{"compound": "anatase HfO2(001)", "space_group": "I41/amd, tetragonal", "system": "7.8 Å thick film", "method": "DFT (PBEsol)", "average distance from each atom to its closest neighbor [angstrom]": 2.056, "film thickness measured between the outermost atomic centers [angstrom]": 6.231, "separation of the closest pair of atoms [angstrom]": 2.050}
{"compound": "Al2CoRu", "space_group": "R-3m, rhombohedral", "method": "AM05", "D(E) averaged from about 0.4 eV below to about 0.4 eV above EF [states/eV per atom]": 0.704}